Computed values

Q: What does LAK on r²SCAN geometries give for 4H-SiC (P63mc) with Ga on 2.78% of the C sites (1.3×10²¹ cm⁻³) (periodic array of neutral dopants, site beside 4 Si (hexagonal), at the undoped r2SCAN lattice, site symmetry 3m, no spin-orbit coupling) (remark: not checked against measurements; another form is close in energy, and other methods may prefer it; the valence band edge is ill-defined)?
A: The theoretical mean energy of the third-lowest majority-spin impurity band in the gap (above the valence band edge) is 1.02 eV, the theoretical bottom of the third-lowest majority-spin impurity band in the gap (above the valence band edge) is 0.70 eV, the theoretical top of the third-lowest majority-spin impurity band in the gap (above the valence band edge) is 1.29 eV, the filling of the third-lowest majority-spin impurity band in the gap is 100 %, the share on Ga of the third-lowest majority-spin impurity band in the gap is 30 % and the share on Ga's neighbors of the third-lowest majority-spin impurity band in the gap is 24 %.

Task: estimate the HSE06 on r²SCAN geometries result for the 4H polytype of SiC (P6₃mc) with bismuth substituted for 6.25% of its carbon atoms (3.0×10²¹ dopants per cm³) (neutral dopant in a periodic supercell, hexagonal site with 4 Si neighbors, undoped r2SCAN lattice parameters, 3m site symmetry, without SOC) (remark: not checked against measurements; another form is close in energy, and other methods may prefer it; the valence band edge is ill-defined).
Answer: theoretical mean energy of the third-lowest majority-spin impurity band in the gap (above the valence band edge) 1.85 eV, theoretical bottom of the third-lowest majority-spin impurity band in the gap (above the valence band edge) 1.61 eV, theoretical top of the third-lowest majority-spin impurity band in the gap (above the valence band edge) 2.37 eV, filling of the third-lowest majority-spin impurity band in the gap 89 %, share on Bi of the third-lowest majority-spin impurity band in the gap 36 % and share on Bi's neighbors of the third-lowest majority-spin impurity band in the gap 21 %

Task: estimate the TASK on r²SCAN geometries result for the 4H polytype of SiC (P6₃mc) with aluminum substituted for 6.25% of its carbon atoms (3.0×10²¹ dopants per cm³) (neutral dopant in a periodic supercell, hexagonal site with 4 Si neighbors, undoped r2SCAN lattice parameters, 3m site symmetry, without SOC) (remark: not checked against measurements; another form is close in energy, and other methods may prefer it).
Answer: theoretical mean energy of the third-lowest majority-spin impurity band in the gap (above the valence band edge) 2.17 eV, theoretical bottom of the third-lowest majority-spin impurity band in the gap (above the valence band edge) 1.24 eV, theoretical top of the third-lowest majority-spin impurity band in the gap (above the valence band edge) 2.91 eV, filling of the third-lowest majority-spin impurity band in the gap 77 %, share on Al of the third-lowest majority-spin impurity band in the gap 24 % and share on Al's neighbors of the third-lowest majority-spin impurity band in the gap 38 %